compound	space group	system	functional	remark	result
bare TiN(100)	-	C atom (in C5H2F5O2; bonded to 3 F and C) of reacted hexafluoroacetylacetone (enol) (split into C5H2F5O2 (on Ti) and F (on Ti)), coverage 0.86 per nm²	PBEsol ΔSCF on r²SCAN+rVV10 geometries	its lab check passed, but had no case like this; other products may be lower	C 1s XPS peak position on a Fermi-referenced binding-energy scale calibrated with one measured line 291.91 eV
α-quartz silica	P3₂21	S_{O}-Al_{Si}, charge -1, atom: O with 1 Si at 1.58 Å and 1 Al at 1.73 Å, 1.7 Å from the defect	PBEsol ΔSCF on r²SCAN geometries	such values missed their lab check	O 1s binding energy shift with respect to the pristine bulk -2.22 eV
P42/nmc tetragonal ZrO₂, Dy on 18.8% of cation sites, compensating O vacancies on 4.69% of O sites	-	zero external stress, random alloy modelled by one Zr₂₆Dy₆O₆₁ SQS	GGA-PBEsol	the same calculation in r2SCAN+rVV10 missed its lab check; the polar phase is strongly distorted; a more distorted form of the stress-free polar phase is lower; nearer to cubic than to tetragonal	total energy relative to the ferroelectric orthorhombic phase (Pca21) -68.9 meV per formula unit
pre-reaction complex of the gas-phase insertion MoCl₄ + SiCl₂ → Mo(SiCl₃)Cl₃	-	in the S = 1 spin state	ωB97X-D3(BJ)	-	d(Mo–Cl) for the bond broken by the reaction 2.33 Å; Mayer bond index of the Mo-Cl bond that the reaction cleaves 0.76; d(Mo–Si) for the bond formed by the reaction 3.51 Å; MBO(Mo–Si) for the bond formed during the reaction 0.03; d(Si–Cl) for the bond formed by the reaction 2.45 Å; MBO(Si–Cl) for the bond formed during the reaction 0.51
unsupported (110) thin film of fluorite-structured CeO₂ (Fm-3m) with 5 cation layers	-	adsorbate-free	r²SCAN+rVV10	not checked against measurements	mean bond length of surface oxygen with 3 cation neighbours 2.31 Å; mean QTAIM charge of surface O with 3 nearest-neighbour cations -1.16 e
I adatoms on the Ni-terminated (100) surface of δ-Ni₂Si (axes b < a < c)	-	supercell area of 1.05 nm²	rev-vdW-DF2	-	WF at 6.7 per nm² 4.99 eV; Δq_Bader per adsorbate (mean, negative for electron gain) at 6.7 nm⁻² -0.20 e; WF at 7.6 per nm² 5.16 eV; Δq_Bader per adsorbate (mean, negative for electron gain) at 7.6 nm⁻² -0.16 e
gas-phase dissociative ionization e⁻ + ZrCpH2 → ZrCpH⁺ + H + 2 e⁻	-	-	B2GP-PLYP-D3(BJ)//ωB97X-D3(BJ)	not checked against measurements	thermochemical threshold E_th(0 K) 8.89 eV
NbAu₂	P6/mmm	-	r²SCAN + spin-orbit coupling + Boltzmann transport	the same calculation in r2SCAN missed its lab check; the phonons aren't converged; the lattice has imaginary phonons at 295 K in one or more functionals	electron mean free path λ along a at 295 K, from the ρλ product and the phonon-limited resistivity 11.5 nm; phonon-limited electron mean free path at 295 K along the c axis, calculated as ρλ divided by the phonon-limited resistivity 4.63 nm; current-weighted electron mean free path along the a axis at 295 K 11.8 nm; current-weighted electron mean free path along the c axis at 295 K 8.50 nm